Computed values

LDA run on RuCoNi2Si8 in P2/m, monoclinic, biaxially strained by -3% in the (001) plane, cell otherwise fixed finished: density of states within about 0.4 eV of the Fermi level = 0.228 states/eV per atom, mean in-plane stress, positive in tension = -14.99 GPa